TaRu5Si4 (tantalum ruthenium silicide) (P4/mmm), under 8 GPa pressure
functional: r2SCAN+SOC
volume: 12.6 Å³ per atom